Computed values

1. ordered In0.5Ga0.5P (010) surface [No. 8], 6.0 Å film: DFT (PBEsol) valence band maximum below the vacuum level 5.29 eV
2. InAl2N3 (010) surface [No. 9], 14.6 Å film: r²SCAN+D3(BJ) valence band maximum below the vacuum level 5.34 eV
3. Cs2AuH5 [I4mm], (100) surface, 6.2 Å film: TASK valence band maximum below the vacuum level 2.98 eV
4. Cd3SSe2 [Cc], (010) surface, 19.1 Å film: HISS valence band maximum below the vacuum level 6.61 eV